Simulation summary

compound	functional	remark	migration energy of the Ag–vacancy pair on Au sites along [-111] [eV]	migration energy of the Ag–vacancy pair on Au sites along [1-45] [eV]
Ag diffusion along the Σ7 (321)[-111] symmetric tilt grain boundary in fcc Au	RPBE	the same calculation in r2SCAN missed its lab check	0.38	0.43